Computed values

rhombohedral Zn2GaSbO6 [R3] (temperature: 300, bands: hse06, carriers: electrons, doping: 19) was studied in strained cells' stresses (r²SCAN), where its input longitudinal modulus for the AMSET calculation equals 321 GPa.

Within strained cells' stresses (r²SCAN+rVV10), orthorhombic SnAs2 [Pbam] (temperature: 300, bands: hse06, carriers: electrons, doping: 19) is found to have an input longitudinal modulus for the AMSET calculation of 43 GPa.

Within strained cells' stresses (r²SCAN), cubic distrontium germanide [Fm-3m] (temperature: 600, bands: hse06, carriers: electrons, doping: 19) is found to have an input longitudinal modulus for the AMSET calculation of 56 GPa.

tetragonal HgInAlTe4 [I-4] (temperature: 600, bands: hse06, carriers: holes, doping: 19) was studied in strained cells' stresses (r²SCAN+rVV10), where its input longitudinal modulus for the AMSET calculation equals 51 GPa.